Computed values

An ordered monolayer of the phosphonic acid C6H2F5O3P (R-PO(OH)2 → RPO3H* + ½ H2, R = pentafluorophenyl) on unmodified tungsten (110) (2.83 molecules per nm², 1 per cell) was studied in rev-vdW-DF2, where its mean count of surface attachment bonds equals 3 per molecule and its mean bond length between adsorbate O and surface W equals 2.26 Å.

Within r²SCAN ΔSCF on r²SCAN+rVV10 geometries, an O atom (in C4H12NO3Si; bonded to 2 O) of the adsorbed product of the step O-SiH2(NEt2)* + O3 → O-SiH(NEt2)(OOOH)* (earlier: SiH2(NEt2)2 binds at O-H and loses NEt2 as HNEt2) on silanol-terminated SiO2 (α-cristobalite, (101) face) with 4.9 single ≡Si–OH sites per nm² (coverage 0.61 per nm²) (remark: its lab check passed, but had no case like this; the product may have lower forms; less sure, as electrons probably drifted into a level that the hole pulls down) is found to have a binding energy E_b of the oxygen 1s level with respect to the vacuum level of the surface without adsorbates (calibrated to one measured line) of 540.93 eV, an O 1s binding energy shift relative to the substrate peak of 2.96 eV and a screening component of the substrate-referenced oxygen 1s binding-energy shift of -0.57 eV.

CH3CH2O adsorbed on Ru(0001) precovered with 1.3 dmpd per nm² (1.59 nm² cell, dmpd: 2,4-dimethylpentadienyl) was studied in r²SCAN+rVV10//rev-vdW-DF2 (remark: the same calculation in rev-vdW-DF2 missed its lab check on clean surfaces), where its formation energy taking CH4(g), H2O(g) and H2(g) as reference states equals 0.91 eV.

C on O's site next to Sc on Hf's site in monoclinic HfO2 (P21/c) (charge +1, spin 1, on the O site with 3 Hf at a mean 2.08 Å, about C1 symmetry, nucleus: Hf with 7 O at 2.03 to 2.32 Å, 3.16 Å from the atom with the most spin) was studied in HSE06 (remark: the ground state is unsure; the isotropic part lacks core polarization), where its Hf-177 isotropic HFCC equals 17.0 MHz and its ¹⁷⁷Hf anisotropic hyperfine parameter b (A∥ = a + 2b) equals 1.18 MHz.

The reaction O-H* + Al(acac)3 → O-Al(acac)2* + Hacac (first ligand exchange) on hydroxylated α-Al2O3(0001) surface bearing 15.3 bridging OH per nm² (1.37 nm² cell) was studied in r²SCAN+rVV10 (remark: not checked against measurements), where its E(separated products) − E(separated reactants) at the best site found equals -0.18 eV.

bulk diffusion of Co in Rh was studied in RPBE (remark: the same calculation in r2SCAN missed its lab check), where its migration energy of the Co–vacancy pair on Rh sites equals 1.52 eV.

Within LAK on r²SCAN geometries, an O atom (bonded to 2 In and 1 Ga; 2.97 Å from the defect) at interstitial H (charge -1; as H on metal; nearest metals In at 1.7 Å, In at 2.1 Å, In at 2.9 Å, Ga at 3.0 Å and In at 3.6 Å) in amorphous In-Ga oxide (In:Ga = 3:1) (remark: such values missed their lab check; a learned potential made the glass; usually not the lowest form at this charge; includes a lasting rearrangement of the glass) is found to have an electric quadrupole coupling constant C_Q of the O-17 nucleus of 4.90 MHz.

Within HSE06, v_Al-Si_Al in wurtzite aluminium nitride (net spin 2 μB at charge 0 and 1 μB at charge -1) is found to have a generalised configuration coordinate offset ΔQ between the 0 and -1 charge states of 1.21 amu^½ Å and a maximum displacement of any atom between the q = 0 and q = -1 geometries of 0.12 Å.

Within HSE06, Fe_Ga-B_Ga in wurtzite gallium mononitride (charge -1, spin 2, about C1 symmetry, nucleus: N with 3 Ga at 1.91 Å and 1 Fe at 2.06 Å, 2.06 Å from the atom with the most spin) is found to have a ¹⁴N isotropic hyperfine coupling constant of 3.18 MHz, a ¹⁴N dipolar HFCC A_dip (A∥ = A_iso + 2A_dip) of 0.58 MHz, an e²Qq/h (¹⁴N) of -1.36 MHz, an asymmetry of the EFG tensor of 0.21, a local spin population from Voronoi analysis of 0.057 electrons and a spin-up minus spin-down s occupation in the atom's PAW sphere of 0.004 electrons.

Within PBEsol on HSE06 geometries, F on O's site next to Sc on Hf's site in HfZrO4 (Pc) (polar orthorhombic phase, Hf and Zr in alternate (001) planes, charge -1, spin 1/2, on the O site with 2 Hf and 1 Zr at a mean 2.11 Å, about C1 symmetry, nucleus: Sc with 6 O at 2.11 to 2.34 Å and 1 F at 2.13 Å, part of the defect, 3.97 Å from the atom with the most spin) (remark: transition-metal guests' couplings missed their lab check) is found to have a scandium-45 isotropic hyperfine constant of 0.37 MHz and an anisotropic hyperfine constant b of ⁴⁵Sc (A∥ = a + 2b) of 0.29 MHz.

Within rev-vdW-DF2, an ordered monolayer of the alcohol C10H5F17O (R-OH → RO* + ½ H2, R = 1H,1H,2H,2H-perfluorodecyl) on unmodified copper (100) (3.16 molecules per nm², 1 per cell) (remark: not checked against measurements) is found to have a grafting energy per molecule from the vapour onto the ungrafted surface (favourable when negative) of -1.02 eV, an area-normalised energy of reaction between the uncoated substrate and the vapour (negative when exothermic) of -3.2 eV/nm² and a φ (uncoated substrate) of 4.81 eV.

Within harmonic transition-state theory on rev-vdW-DF2, Ir(C2H4)2–acac bond cleavage in Ir(C2H4)2(acac)*, leaving Ir(C2H4)2* and acac*, on Ir(100) (acac: acetylacetonate) (remark: this method missed its lab check on barriers; it probably has a faster way to split; DFT didn't follow the whole path) is found to have a log10 of the forward rate coefficient in s⁻¹ at 200 °C of 10.8, a log10 of the forward rate coefficient in s⁻¹ at 300 °C of 11.3, a log10 of the forward rate coefficient in s⁻¹ at 400 °C of 11.6 and a log10 of the reaction probability per incident gas molecule at 300 °C of 0.0.